{"compound": "Al6Ge5", "space_group": "R-3c, rhombohedral", "system": "Cl on the Al site, sublattice concentration 1/24", "method": "DFT-r2SCAN", "calculated highest occupied to lowest unoccupied eigenvalue gap [eV]": 0.095}
{"compound": "Sn4SeTe3", "space_group": "Cmmm", "system": "As substituting for Se, 1 in 4", "method": "DFT (LDA)", "calculated highest occupied to lowest unoccupied eigenvalue gap [eV]": 0.000}
{"compound": "ilmenite-type MgGeO3", "space_group": "R-3", "system": "Pt substituting for Mg, 1 in 8", "method": "WC", "calculated highest occupied to lowest unoccupied eigenvalue gap [eV]": 0.943}
{"compound": "PdCa3Ba", "space_group": "I4mm, #107", "system": "Co-on-Pd substitution (CoPd), 1 in every 5 substituted", "method": "DFT-HSE06", "calculated highest occupied to lowest unoccupied eigenvalue gap [eV]": 0.000}
{"compound": "Pb2Cd2RbCs3", "space_group": "Pm, #6", "system": "neutral Cs vacancy (VCs) (site 3 of 3), 32-atom supercell", "method": "DFT (LDA)", "calculated highest occupied to lowest unoccupied eigenvalue gap [eV]": 0.000}
{"compound": "NbCa3N3", "space_group": "Cmcm, #63", "system": "C-on-N substitution (CN) (6-fold site), 1 in every 12 substituted", "method": "DFT-HSE06", "calculated highest occupied to lowest unoccupied eigenvalue gap [eV]": 0.000}
{"compound": "HgNa2Br4", "space_group": "Cmmm, #65", "system": "neutral Hg interstitial (Hg_{i}), 28-atom supercell", "method": "DD-r²SCANH", "calculated highest occupied to lowest unoccupied eigenvalue gap [eV]": 2.209}
{"compound": "In7P3As4", "space_group": "R3m, #160", "system": "neutral In vacancy (VIn) (site 2 of 7), 42-atom supercell", "method": "DFT-r2SCAN", "calculated highest occupied to lowest unoccupied eigenvalue gap [eV]": 0.000}
{"compound": "In6PAs2Sb3", "space_group": "P3m1, #156", "system": "C-on-P substitution (CP), 1 in every 4 substituted", "method": "DFT-HSE06", "calculated highest occupied to lowest unoccupied eigenvalue gap [eV]": 0.000}
{"compound": "AgInGeO4", "space_group": "I-4", "system": "neutral Ag-on-Ge antisite, 28-atom cell", "method": "DFT-PBEsol", "calculated highest occupied to lowest unoccupied eigenvalue gap [eV]": 0.000}
{"compound": "TiCrAgS4", "space_group": "P2/m, #10", "method": "DFT-r2SCAN", "calculated highest occupied to lowest unoccupied eigenvalue gap [eV]": 0.199}
{"compound": "ordered Ba2Si0.5Ge0.5", "space_group": "R-3m, #166", "method": "r²SCAN50", "calculated highest occupied to lowest unoccupied eigenvalue gap [eV]": 2.084}
{"compound": "LiCaSb", "space_group": "Pnma", "system": "Ni substituting for Li, 1 in 8", "method": "HSE12s", "calculated highest occupied to lowest unoccupied eigenvalue gap [eV]": 0.838, "maximum local spin moment [Bohr magnetons]": 0.978}
{"compound": "post-perovskite NaZnF3", "space_group": "Cmcm", "system": "neutral Na vacancy, 30-atom cell", "method": "DD-RSH-CAM", "calculated highest occupied to lowest unoccupied eigenvalue gap [eV]": 0.000, "maximum local spin moment [Bohr magnetons]": 0.168}
{"compound": "AuCuF5", "space_group": "C2/c, #15", "system": "Li-on-Cu substitution (LiCu), 1 in every 4 substituted", "method": "DFT-HSE06", "calculated highest occupied to lowest unoccupied eigenvalue gap [eV]": 0.088, "M_tot per cell [Bohr magnetons]": 2, "maximum local spin moment [Bohr magnetons]": 0.831}
{"compound": "Nb2Ta5N7", "space_group": "P-6m2, #187", "system": "vanadium-on-Nb substitution, 25% V substitution", "method": "DFT-r2SCAN", "calculated highest occupied to lowest unoccupied eigenvalue gap [eV]": 0.000}
{"compound": "NaH3Co2Mo2O10", "space_group": "C2/m", "system": "N substituting for O (next to 1 Mo), 1 in 20", "method": "DFT-PBEsol", "calculated highest occupied to lowest unoccupied eigenvalue gap [eV]": 0.067}
{"compound": "CaO2", "space_group": "C2/c, #15", "system": "Y-on-Ca substitution (YCa), 12.5% Y substitution", "method": "DFT-HSE06", "remark": "doubtful: the k-mesh, or the interpolation on it, may be too coarse", "calculated highest occupied to lowest unoccupied eigenvalue gap [eV]": 0.232}
{"compound": "Cd7S3SeTe3", "space_group": "Cm, #8", "system": "Bi-on-Te substitution (BiTe) (site 1 of 3), 1 in every 9 substituted", "method": "N12", "calculated highest occupied to lowest unoccupied eigenvalue gap [eV]": 0.000}
{"compound": "IrSr4O6", "space_group": "R-3c, #167", "system": "Br-on-O substitution (BrO), 1 in every 24 substituted", "method": "PBE0", "calculated highest occupied to lowest unoccupied eigenvalue gap [eV]": 2.209, "M_tot per cell [Bohr magnetons]": 3, "maximum local spin moment [Bohr magnetons]": 0.584}
{"compound": "wurtzite-stannite CdCu2GeS4", "system": "Br-on-S substitution (BrS) (site 2 of 3), 1 in every 16 substituted", "method": "DFT-PBEsol", "calculated highest occupied to lowest unoccupied eigenvalue gap [eV]": 0.000}
{"compound": "SnFeAg2Se4", "space_group": "Pmn2_1, #31", "system": "vanadium-on-Sn substitution, 1 in every 4 substituted", "method": "DFT-r2SCAN", "calculated highest occupied to lowest unoccupied eigenvalue gap [eV]": 0.132}
{"compound": "Cu3Nb2O8", "space_group": "P-1", "system": "N substituting for O (site 4 of 4), 1 in 16", "method": "DFT-HSE06", "remark": "not the ground state", "calculated highest occupied to lowest unoccupied eigenvalue gap [eV]": 1.544, "M_tot per cell [Bohr magnetons]": 5, "maximum local spin moment [Bohr magnetons]": 0.740}
{"compound": "tsumoite (BiTe)", "system": "Sr-on-Bi substitution (SrBi) (site 3 of 3), 1 in every 18 substituted", "method": "rev-vdW-DF2", "remark": "doubtful: the moment doesn't fit the electron count, so bands are partly filled on this k-mesh", "calculated highest occupied to lowest unoccupied eigenvalue gap [eV]": 0.000}
{"compound": "Ni2AgAsO6", "space_group": "R3, #146", "system": "neutral As interstitial (As_{i}), 40-atom supercell", "method": "DFT-PBEsol", "remark": "doubtful: the cell isn't fully relaxed", "calculated highest occupied to lowest unoccupied eigenvalue gap [eV]": 0.000}
{"compound": "MnUO4", "space_group": "Imma, #74", "system": "Cu-on-Mn substitution (CuMn), 1 in every 4 substituted", "method": "PBEsol+SOC", "remark": "doubtful: the moment doesn't fit the electron count, so bands are partly filled on this k-mesh", "calculated highest occupied to lowest unoccupied eigenvalue gap [eV]": 0.000}
{"compound": "BiIn4Te2", "space_group": "I4_1/amd, #141", "system": "Sb-on-Bi substitution (SbBi), 1 in every 4 substituted", "method": "MS0", "calculated highest occupied to lowest unoccupied eigenvalue gap [eV]": 0.000}
{"compound": "ordered SnSe1.5Te0.5", "space_group": "Pm, #6", "system": "Sb-on-Sn substitution (SbSn) (next to 5 Se and 1 Te), 1 in every 8 substituted", "method": "r²SCAN+D3(BJ)", "calculated highest occupied to lowest unoccupied eigenvalue gap [eV]": 0.000}
{"compound": "Cd2Li2PSb", "space_group": "R3m, #160", "system": "neutral Li vacancy (VLi) (4-fold site), 24-atom supercell", "method": "DFT-r2SCAN", "calculated highest occupied to lowest unoccupied eigenvalue gap [eV]": 0.000}
{"compound": "pyrite-type PbO2", "system": "Nb-on-Pb substitution (NbPb), 1 in every 16 substituted", "method": "DFT-HSE06", "calculated highest occupied to lowest unoccupied eigenvalue gap [eV]": 0.000}
{"compound": "FeScLa2O6", "space_group": "P-1, #2", "system": "neutral Li interstitial (Li_{i}), 30-atom supercell", "method": "HISS", "remark": "not the ground state", "calculated highest occupied to lowest unoccupied eigenvalue gap [eV]": 1.579, "M_tot per cell [Bohr magnetons]": 14, "maximum local spin moment [Bohr magnetons]": 4.234}
{"compound": "wollastonite-type CaGeO3", "system": "Pt-on-Ge substitution (PtGe) (site 2 of 3), 1 in every 6 substituted", "method": "r²SCAN0", "calculated highest occupied to lowest unoccupied eigenvalue gap [eV]": 2.973, "M_tot per cell [Bohr magnetons]": 2, "maximum local spin moment [Bohr magnetons]": 0.734}